Calculated properties

amorphous InGaZnO₄ (a-InGaZnO₄), Zn atom (bonded to 4 O; 2.94 Å from the defect) at interstitial H (charge -1; as a hydroxyl; nearest metals Zn at 2.3 Å, Ga at 2.3 Å, Ga at 2.5 Å, Ga at 2.6 Å and Zn at 2.9 Å) | LAK on r2SCAN geometries (remark: such values missed their lab check; a learned potential made the glass; it may ionize in a larger cell; metals trap two of the electrons, and in HSE06 such forms are almost never as stable as charge +1) | C_Q(⁶⁷Zn) 14.6 MHz